- MgZnSSe (space group Pmm2), at 0.5 GPa: DD-r²SCANH calculated minimum direct band gap 3.807 eV
- CdHgZn2Se4 (space group Cm), under uniaxial strain of +2% in the [100] direction, other dimensions fixed: HSE06 (remark: without LO-TO splitting) highest optical phonon frequency at Γ 200 cm^-1
- Ta2Nb2GeSi (space group P4mm): PBEsol (remark: without LO-TO splitting) highest optical phonon frequency at Γ 398 cm^-1
- Pb3CdS2Se2 (space group R-3m): r2SCAN volume 26 Å^3/atom